First-principles data

1. HfTe2O6 (space group R-3, rhombohedral): r²SCAN+rVV10 density 5.39 g/cm³, energy above competing phases 116 meV/atom, cohesive energy 5.13 eV/atom
2. cobalt iron oxide (CoFeO3) (space group Pnma, orthorhombic), (121)-oriented surface: r²SCAN+U surface energy 1.46 J/m2
3. Tc2LaNaK2O10 (space group P-4m2, tetragonal): r²SCANh calculated band gap with spin-orbit coupling 2.54 eV, density 3.88 g/cm³, energy above competing phases 88 meV/atom
4. InAlP2 (space group I212121): DFT-r2SCAN magnetic moment 0.00 μB/atom